Q: What does r²SCAN+rVV10 give for a KMgF3(100) [Pm-3m]/SrMnO3(100) [Pm-3m] junction?
A: The work of separation is 1.81 J m-2, the shortest interatomic distance across the interface is 2.00 angstrom and the interfacial dipole energy is -3.13 eV.

Q: What does r²SCAN+rVV10 give for P6/mmm CoSn(20-21) on P42/mnm MoO2(100)?
A: The work of separation is 1.73 J m-2, the shortest interatomic distance across the interface is 1.88 angstrom and the contact potential difference is -1.61 eV.

Task: estimate the r²SCAN+rVV10 result for P63mc MgTe(11-20) on Pca21 HfO2(110), fit 2.
Answer: work of separation 0.997 J m-2, shortest interatomic distance across the interface 1.95 angstrom and interfacial dipole energy 2.35 eV

Q: What does r²SCAN+rVV10 give for a V6C5(10-12) [P3_112]/BeS(110) [F-43m] junction (remark: this method failed a lab check: work of separation)?
A: The work of separation is 1.43 J m-2.

Q: What does r²SCAN+rVV10 give for I-4 Ni3P(101) on C2/m NbAs2(10-1)?
A: The work of separation is 2.44 J m-2, the shortest interatomic distance across the interface is 2.17 angstrom and the contact potential difference is -0.0765 eV.

Q: What does r²SCAN+rVV10 give for a Na2S5(110) [Pnma]/Si(110) [Fd-3m] junction, lattice match 3?
A: The work of separation is 1.16 J m-2, the shortest interatomic distance across the interface is 2.10 angstrom and the interfacial dipole energy is -1.47 eV.

Q: What does r²SCAN+rVV10 give for a GeTe(11-20) [R3m]/PtAs2(110) [Pa-3] junction?
A: The work of separation is 1.53 J m-2, the shortest interatomic distance across the interface is 2.49 angstrom and the interfacial dipole energy is 0.0142 eV.

Task: estimate the r²SCAN+rVV10 result for Fm-3m TiN(100) on P21/c Ba3P14(011) (remark: this method failed a lab check: work of separation).
Answer: work of separation 0.303 J m-2

Q: What does r²SCAN+rVV10 give for a Nb3Si2(110) [P4/mbm]/W(110) [Im-3m] junction, lattice match 3?
A: The work of separation is 4.84 J m-2, the shortest interatomic distance across the interface is 2.42 angstrom and the contact potential difference is -0.436 eV.

Task: estimate the r²SCAN+rVV10 result for P63/mmc Mg(0001) on Fm-3m Ni(111).
Answer: work of separation 2.86 J m-2, shortest interatomic distance across the interface 2.43 angstrom and contact potential difference -1.10 eV

Task: estimate the r²SCAN+rVV10 result for an Ag(110) [Fm-3m]/TlBiS2(10-14) [R-3m] junction (remark: this method failed a lab check: work of separation).
Answer: work of separation 1.16 J m-2

Task: estimate the r²SCAN+rVV10 result for a Cr2AlC(0001) [P6_3/mmc]/Al(111) [Fm-3m] junction, lattice match 2.
Answer: work of separation 4.19 J m-2, shortest interatomic distance across the interface 2.41 angstrom and contact potential difference 0.608 eV

Task: estimate the r²SCAN+rVV10 result for a Ni(100) [Fm-3m]/W2B(001) [I4/mcm] junction.
Answer: work of separation 6.51 J m-2, shortest interatomic distance across the interface 2.10 angstrom and contact potential difference -0.0796 eV

Q: What does r²SCAN+rVV10 give for an Os(0001) [P6_3/mmc]/Sb2Se3(100) [Pnma] junction (remark: this method failed a lab check: work of separation)?
A: The work of separation is 1.95 J m-2.

Task: estimate the r²SCAN+rVV10 result for a CsAu(110) [Pm-3m]/As2Se3(010) [P2_1/c] junction.
Answer: work of separation 0.526 J m-2, shortest interatomic distance across the interface 2.84 angstrom and interfacial dipole energy -1.24 eV

Task: estimate the r²SCAN+rVV10 result for Fm-3m Pb(100) on Pnna GeAsSe(001) (remark: this method failed a lab check: work of separation).
Answer: work of separation 0.377 J m-2

Q: What does r²SCAN+rVV10 give for a Ba2TiSi2O8(100) [P4bm]/BeO(10-10) [P6_3mc] junction?
A: The work of separation is 0.981 J m-2, the shortest interatomic distance across the interface is 1.58 angstrom and the interfacial dipole energy is -1.32 eV.

Q: What does r²SCAN+rVV10 give for a BaSnF6(11-20) [R-3]/ZrS2(0001) [P-3m1] junction?
A: The work of separation is 0.217 J m-2, the shortest interatomic distance across the interface is 2.90 angstrom and the interfacial dipole energy is 0.212 eV.

Q: What does r²SCAN+rVV10 give for P213 RhSi(100) on R-3m YOF(0001), fit 2 (remark: this method failed a lab check: work of separation)?
A: The work of separation is 0.508 J m-2.

Q: What does r²SCAN+rVV10 give for a PtTe(0001) [R-3m]/LiGa(111) [Fd-3m] junction?
A: The work of separation is 0.744 J m-2, the shortest interatomic distance across the interface is 2.60 angstrom and the contact potential difference is 1.55 eV.

Q: What does r²SCAN+rVV10 give for an AlSb(111)A [F-43m]/Sb2Te3(0001) [R-3m] junction, lattice match 2?
A: The work of separation is 0.492 J m-2, the shortest interatomic distance across the interface is 2.81 angstrom and the interfacial dipole energy is 0.110 eV.

Q: What does r²SCAN+rVV10 give for a VNi3(112) [I4/mmm]/PbSe(111) [Fm-3m] junction (remark: this method failed a lab check: work of separation)?
A: The work of separation is 1.52 J m-2.

Task: estimate the r²SCAN+rVV10 result for a TiN(100) [Fm-3m]/Pt2Si(101) [I4/mmm] junction, lattice match 3.
Answer: work of separation 1.68 J m-2, shortest interatomic distance across the interface 2.17 angstrom and contact potential difference -2.13 eV

Q: What does r²SCAN+rVV10 give for Cmce BaSiN2(010) on Fm-3m ThO2(110)?
A: The work of separation is 0.869 J m-2, the shortest interatomic distance across the interface is 2.64 angstrom and the interfacial dipole energy is -0.870 eV.